gas-phase dissociative ionization e⁻ + NbCl4(OSiMe3) → NbCl3(OSiMe3) + Cl⁺ + 2 e⁻
functional: B2GP-PLYP-D3(BJ)//ωB97X-D3(BJ)
remark: not checked against measurements
thermochemical reaction threshold ΔE(0 K): 16.20 eV

clean β-Ga2O3(010), reaction Ga(SCH3)* + CH3SH(g) → Ga(SCH3)2* + H* (on O) at a top Ga atom (originally bonded to 3 O), 1.37 nm² cell
functional: r2SCAN+rVV10
remark: not checked against measurements; a state may be metastable; the surface is metastable, as it has a lower form
reaction energy of the ligand's uptake: -2.73 eV